Calculated properties

Formula	Symmetry	Method	Result
RhSbP	P21/c	DFT (r2SCAN)	root-mean-square displacement of Rh along one axis at 0 K 0.031 Å; root-mean-square displacement of Sb along one axis at 0 K 0.032 Å; root-mean-square displacement of P along one axis at 0 K 0.044 Å
TmBi2O4Br	P4/mmm	DFT (r2SCAN)	root-mean-square displacement of Tm along one axis at 0 K 0.031 Å; root-mean-square displacement of Bi along one axis at 0 K 0.030 Å; root-mean-square displacement of O along one axis at 0 K 0.055 Å; root-mean-square displacement of Br along one axis at 0 K 0.051 Å
MgNb2S4	Pnnm	DFT (r2SCAN)	root-mean-square displacement of Mg along one axis at 0 K 0.056 Å; root-mean-square displacement of Nb along one axis at 0 K 0.032 Å; root-mean-square displacement of S along one axis at 0 K 0.045 Å
BaCo3(P2O7)2	P21/c	r²SCAN+U	root-mean-square displacement of Ba along one axis at 0 K 0.038 Å; root-mean-square displacement of Co along one axis at 0 K 0.043 Å; root-mean-square displacement of P along one axis at 0 K 0.040 Å; root-mean-square displacement of O along one axis at 0 K 0.057 Å
La2MgIrO6	P21/c	DFT (r2SCAN)	root-mean-square displacement of La along one axis at 0 K 0.034 Å; root-mean-square displacement of Mg along one axis at 0 K 0.047 Å; root-mean-square displacement of Ir along one axis at 0 K 0.025 Å; root-mean-square displacement of O along one axis at 0 K 0.057 Å
half-Heusler NbIrSn	-	DFT (r2SCAN)	root-mean-square displacement of Nb along one axis at 0 K 0.032 Å; root-mean-square displacement of Ir along one axis at 0 K 0.027 Å; root-mean-square displacement of Sn along one axis at 0 K 0.032 Å
Zn2Ni3O8	P63mc	r²SCAN+U	root-mean-square displacement of Zn along one axis at 0 K 0.040 Å; root-mean-square displacement of Ni along one axis at 0 K 0.033 Å; root-mean-square displacement of O along one axis at 0 K 0.051 Å
K2Ge(IO3)6	R-3	DFT (r2SCAN)	root-mean-square displacement of K along one axis at 0 K 0.064 Å; root-mean-square displacement of Ge along one axis at 0 K 0.037 Å; root-mean-square displacement of I along one axis at 0 K 0.036 Å; root-mean-square displacement of O along one axis at 0 K 0.064 Å
Cu2NiSnO4	P2/m	r²SCAN+U	root-mean-square displacement of Cu along one axis at 0 K 0.050 Å; root-mean-square displacement of Ni along one axis at 0 K 0.039 Å; root-mean-square displacement of Sn along one axis at 0 K 0.031 Å; root-mean-square displacement of O along one axis at 0 K 0.052 Å
Al2Si4O10(O2)	P-1	r²SCAN+rVV10	root-mean-square displacement of Al along one axis at 0 K 0.043 Å; root-mean-square displacement of Si along one axis at 0 K 0.040 Å; root-mean-square displacement of O along one axis at 0 K 0.055 Å
NaSnP	P63mc	r²SCAN+rVV10	root-mean-square displacement of Na along one axis at 0 K 0.077 Å; root-mean-square displacement of Sn along one axis at 0 K 0.043 Å; root-mean-square displacement of P along one axis at 0 K 0.055 Å
AgZn2InTe4	I-42m	r²SCAN+rVV10	root-mean-square displacement of Ag along one axis at 0 K 0.051 Å; root-mean-square displacement of Zn along one axis at 0 K 0.052 Å; root-mean-square displacement of In along one axis at 0 K 0.043 Å; root-mean-square displacement of Te along one axis at 0 K 0.041 Å
Zn2SnSe4	I-4	r²SCAN+rVV10	root-mean-square displacement of Zn along one axis at 0 K 0.049 Å; root-mean-square displacement of Sn along one axis at 0 K 0.038 Å; root-mean-square displacement of Se along one axis at 0 K 0.044 Å
Na2HPO3	P21/c	DFT (r2SCAN)	root-mean-square displacement of Na along one axis at 0 K 0.068 Å; root-mean-square displacement of H along one axis at 0 K 0.132 Å; root-mean-square displacement of P along one axis at 0 K 0.048 Å; root-mean-square displacement of O along one axis at 0 K 0.067 Å
Cr4SnSe8	R-3m	DFT (r2SCAN)	root-mean-square displacement of Cr along one axis at 0 K 0.047 Å; root-mean-square displacement of Sn along one axis at 0 K 0.044 Å; root-mean-square displacement of Se along one axis at 0 K 0.044 Å
SrCo2V2O8	I41cd	r²SCAN+U	root-mean-square displacement of Sr along one axis at 0 K 0.046 Å; root-mean-square displacement of Co along one axis at 0 K 0.041 Å; root-mean-square displacement of V along one axis at 0 K 0.038 Å; root-mean-square displacement of O along one axis at 0 K 0.060 Å
Ag2ZnSiTe4	I-42m	r²SCAN+rVV10	root-mean-square displacement of Ag along one axis at 0 K 0.053 Å; root-mean-square displacement of Zn along one axis at 0 K 0.053 Å; root-mean-square displacement of Si along one axis at 0 K 0.052 Å; root-mean-square displacement of Te along one axis at 0 K 0.042 Å
Sr3Bi2	R-3	r²SCAN+rVV10	root-mean-square displacement of Sr along one axis at 0 K 0.048 Å; root-mean-square displacement of Bi along one axis at 0 K 0.037 Å
Te	R-3	r²SCAN+rVV10	root-mean-square displacement of Te along one axis at 0 K 0.044 Å
Na2Ho2B2TeO10	P21/c	DFT (r2SCAN)	root-mean-square displacement of Na along one axis at 0 K 0.070 Å; root-mean-square displacement of Ho along one axis at 0 K 0.030 Å; root-mean-square displacement of B along one axis at 0 K 0.052 Å; root-mean-square displacement of Te along one axis at 0 K 0.029 Å; root-mean-square displacement of O along one axis at 0 K 0.056 Å
CsRb4K3I8	R-3m	r²SCAN+rVV10	root-mean-square displacement of Cs along one axis at 0 K 0.051 Å; root-mean-square displacement of Rb along one axis at 0 K 0.059 Å; root-mean-square displacement of K along one axis at 0 K 0.072 Å; root-mean-square displacement of I along one axis at 0 K 0.055 Å
HfAuAl	F-43m	DFT (r2SCAN)	root-mean-square displacement of Hf along one axis at 0 K 0.029 Å; root-mean-square displacement of Au along one axis at 0 K 0.029 Å; root-mean-square displacement of Al along one axis at 0 K 0.050 Å
Sc2Fe3Si	P63/mmc	DFT (r2SCAN)	root-mean-square displacement of Sc along one axis at 0 K 0.044 Å; root-mean-square displacement of Fe along one axis at 0 K 0.039 Å; root-mean-square displacement of Si along one axis at 0 K 0.048 Å
PbVO3	P4mm	r²SCAN+U	root-mean-square displacement of Pb along one axis at 0 K 0.033 Å; root-mean-square displacement of V along one axis at 0 K 0.038 Å; root-mean-square displacement of O along one axis at 0 K 0.060 Å
TaO	Pm-3m	DFT (r2SCAN)	root-mean-square displacement of Ta along one axis at 0 K 0.027 Å; root-mean-square displacement of O along one axis at 0 K 0.051 Å
LaAgOTe	P4/nmm	DFT (r2SCAN)	root-mean-square displacement of Ag along one axis at 0 K 0.050 Å; root-mean-square displacement of La along one axis at 0 K 0.034 Å; root-mean-square displacement of O along one axis at 0 K 0.059 Å; root-mean-square displacement of Te along one axis at 0 K 0.039 Å
HfTi2S6	P-31m	r²SCAN+rVV10	root-mean-square displacement of Hf along one axis at 0 K 0.036 Å; root-mean-square displacement of Ti along one axis at 0 K 0.051 Å; root-mean-square displacement of S along one axis at 0 K 0.049 Å
chalcopyrite BeSnAs2	I-42d	DFT (r2SCAN)	root-mean-square displacement of Be along one axis at 0 K 0.068 Å; root-mean-square displacement of Sn along one axis at 0 K 0.037 Å; root-mean-square displacement of As along one axis at 0 K 0.040 Å
NaTlNiF6	P-31c	r²SCAN+U	root-mean-square displacement of Na along one axis at 0 K 0.066 Å; root-mean-square displacement of Tl along one axis at 0 K 0.037 Å; root-mean-square displacement of Ni along one axis at 0 K 0.044 Å; root-mean-square displacement of F along one axis at 0 K 0.066 Å
pyrite-type ZnS2	-	DFT (r2SCAN)	root-mean-square displacement of Zn along one axis at 0 K 0.051 Å; root-mean-square displacement of S along one axis at 0 K 0.049 Å
KH2PO2	C2/c	DFT (r2SCAN)	root-mean-square displacement of K along one axis at 0 K 0.065 Å; root-mean-square displacement of H along one axis at 0 K 0.161 Å; root-mean-square displacement of P along one axis at 0 K 0.064 Å; root-mean-square displacement of O along one axis at 0 K 0.080 Å
KLi3B4O8	R-3	DFT (r2SCAN)	root-mean-square displacement of K along one axis at 0 K 0.060 Å; root-mean-square displacement of Li along one axis at 0 K 0.085 Å; root-mean-square displacement of B along one axis at 0 K 0.052 Å; root-mean-square displacement of O along one axis at 0 K 0.056 Å